{"compound": "conversion of adsorbed Al(CH3)2 and adsorbed ScBr3 into adsorbed Al(CH3)2Br and adsorbed ScBr2 on Al/Sc-terminated Al3Sc(111)", "method": "r²SCAN+rVV10//rev-vdW-DF2", "remark": "this method puts whole depositions too far uphill", "reaction energy (each species adsorbed separately) [eV]": 0.97}
{"compound": "hcp-Ti STGB (10-11)[1-210] with O solute", "system": "1 solute atom per 0.78 nm²", "method": "r2SCAN meta-GGA", "remark": "not checked against measurements; the host has moments that may be an artifact", "free-surface segregation energy from an interstitial site in bulk Ti (negative if bound) (solute at its most stable site on either fracture surface) [eV]": -0.15}
{"compound": "bare buckled-dimer Ge(100), p(2×2) cell, following chlorine adsorption to 12.5 × 10¹⁴ cm⁻²", "system": "surface area of 1.28 nm² per cell", "method": "r²SCAN+rVV10", "remark": "a rebuilt layer, which a real surface needn't reach; from a provisional projection", "mean ICOHP of the intact back bonds to Ge before the modification (lifted surface Ge bonded to 2 Cl of the added atoms) [eV]": -4.65, "mean ICOHP of the intact back bonds to Ge after the modification (lifted surface Ge bonded to 2 Cl of the added atoms) [eV]": -4.82}
{"compound": "interstitial O impurity in the subsurface of Ir(211) (stepped)", "system": "O coverage 9.6 atoms/nm² (7 per cell), most weakly bound atom at its most stable site 2.15–4.3 Å below the surface, the rest staying adsorbed", "method": "r²SCAN+rVV10 on rescaled rev-vdW-DF2 geometries", "remark": "the same calculation in rev-vdW-DF2 missed its lab check on pure metals", "energy relative to O on the surface [eV]": 2.89}
{"compound": "t-phase Hf0.5Zr0.5O2 (P42/nmc) with 3.12% Mg (cation-site basis) and 1.56% compensating O vacancies (O-site basis)", "system": "Zr16Hf15MgO63 SQS supercell, one configuration, matched to the polar phase's (001) plane at +1% biaxial strain, own lowest-energy orientation", "method": "DFT (PBEsol)", "remark": "the same calculation in r2SCAN+rVV10 missed its lab check; the tetragonal cell is distorted, and is tetragonal only on average", "mean static permittivity (at fixed strain)": 40.9, "static permittivity normal to the film (at fixed strain, with its fourfold axis in the film's plane)": 51.6, "lowest principal static permittivity (at fixed strain)": 20.8, "middle principal static permittivity (at fixed strain)": 48.8, "highest principal static permittivity (at fixed strain)": 53.2}
{"compound": "F in place of one Cu atom 5.4 Å below the Cu(100) surface", "method": "rev-vdW-DF2", "remark": "this method missed its lab check on pure metals", "substitution energy (F taken from gaseous HF minus ½ H2, Cu returned to solid Cu) [eV]": 1.84}
{"compound": "amorphous In-Ga-Zn-O (In:Ga:Zn = 2:1:2)", "system": "Zn atom (neighbours O at 1.94, 1.95 and 2.08 Å; H at 1.70 Å; nearest metal Zn at 2.75 Å; 1.7 Å from the defect) at interstitial H (charge -1; as H on metal; nearest metals Zn at 1.7 Å, In at 1.8 Å, In at 2.4 Å, In at 3.1 Å and Zn at 3.6 Å)", "method": "r²SCAN ΔSCF", "remark": "not checked against measurements; a learned potential made the glass; usually not the lowest form at this charge; without the cell's charged background, about 0.2 eV higher per unit of positive charge", "core-level Zn 2p binding-energy shift (relative to its element's mean in the defect-free film) [eV]": 0.07}
{"compound": "reaction [Ru(H2O)6]³⁺ + C5H8NO2⁻ ⇌ [Ru(C5H8NO2)(H2O)4]²⁺ + 2 H2O in aqueous solution", "system": "ligand, in any protonation state: L-prolinate", "method": "ωB97M-V/C-PCM//B3LYP-D4 with no outer waters", "remark": "the same calculation in ωB97M-V/SMD missed its lab check", "log10 of the binding constant at 25 °C": 39.5}
{"compound": "gas-phase dissociative ionization e⁻ + ZnMe(CH2Ph) → Zn(CH2Ph)⁺ + CH3 + 2 e⁻", "method": "PBE0-D3(BJ)//ωB97X-D3(BJ)", "remark": "not checked against measurements", "thermochemical threshold energy at 0 K [eV]": 9.62}
{"compound": "SiH2I* → SiH2* + I* on the Si-terminated NbSi2(10-12) surface", "method": "RPBE//rev-vdW-DF2", "remark": "not checked against measurements; a bond is so stretched that an adsorbate may be little more than its pieces", "reaction energy (each species adsorbed separately) [eV]": -0.51}
{"compound": "CHNH on the (10-15) surface of ruthenium", "method": "RPBE//rev-vdW-DF2", "remark": "the same calculation in rev-vdW-DF2 missed its lab check", "formation energy (against CH4(g), NH3(g) and H2(g)) [eV]": 1.28}
{"compound": "gas-phase dissociative electron attachment e⁻ + InH(NMe3) → In(NMe3)⁻ + H", "method": "B2GP-PLYP-D3(BJ)//ωB97X-D3(BJ)", "remark": "not checked against measurements", "thermochemical threshold energy at 0 K [eV]": 2.53}